DFT results

We ran HISS on InGa3N3As(010) surface (Cm, No. 8) (d_slab = 3.5 Å) and found that its calculated smallest direct gap is 3.470 eV. We ran r²SCAN on Sr2TeH2 (I4/mmm) and found that its volume is 22.7 Å3/atom. We ran r²SCAN on Ge substituting for P in Ga4PAs3 (P-4m2) (1 in 4) and found that its ΔE_sub is 1.56 eV. We ran r²SCAN on Sc4RhInGa2(11-20) surface (R-3m, No. 166) (d_slab = 4.7 Å) and found that its work function φ is 3.44 eV. We ran r²SCAN on neutral antisite Te on the S sublattice (site 2 of 3) in Pb2Cd2S3Te (Pm, No. 6) (32-atom supercell) and found that its average outward displacement of the defect's nearest neighbors is 0.224 Å and its largest displacement of a host atom is 0.254 Å. We ran OFR2 on neutral antisite Pt on the P sublattice (4-fold site) in Ca2ScPt7P3 (I-4m2, No. 119) (26-atom cell, chemical potentials of the pure elements) (remark: doubtful: it includes the strain energy of another functional's geometry) and found that its energy of formation is 2.87 eV. When Cr3Si-type Nb3Rh is calculated with r²SCAN+rVV10, the density of states within about 0.4 eV of the Fermi energy is 0.818 states/eV per atom. We ran r²SCAN+SOC on a neutral Hf monovacancy (site 1 of 2) in Hf4CuGaC2 (P-6m2, No. 187) (32-atom cell, chemical potentials of the pure elements) and found that its energy of formation is 5.32 eV. When N substituting for S in Pd3In2S2 (R-3m) (1 in 8) is calculated with HSE, the ΔE_sub is 2.71 eV. We ran MACE-MPA-0 (machine-learned potential) on Ta3Te4 (P63/m) (remark: without LO-TO splitting) and found that its highest phonon wavenumber at q = 0 (without LO–TO splitting) is 177 cm-1. We ran r²SCAN on a neutral C interstitial in Nb5Mo4Al (P4/mmm) (40-atom cell, from the pure elements) and found that its energy of formation is 0.51 eV. We ran DFT-LDA on a C-for-N substitution in InGa3N2As2 (Cmm2, No. 35) (1 out of 8) and found that its density of states within about 0.4 eV of the Fermi energy is 0.157 states/eV per atom. We ran rVV10 on O substituting for S in SiSSe (P-1) (1 in 12) and found that its ΔE_sub is -2.34 eV. We ran r²SCAN+D3(BJ) on Ca3Zn2Ge4(010) surface (C2/m, No. 12) (d_slab = 6.3 Å) and found that its density of states within about 0.2 eV of the Fermi energy is 0.479 states/eV per atom. When the (100) surface of Y4AsTe3 (I4/mmm) (6.0 Å film) is calculated with r²SCAN (remark: doubtful), the density of states within about 0.2 eV of the Fermi energy is 0.469 states/eV per atom. When In4GaPSb4(010) surface (Cm, No. 8) (d_slab = 6.7 Å) is calculated with GGA-PBEsol, the surface energy σ is 0.50 J/m2.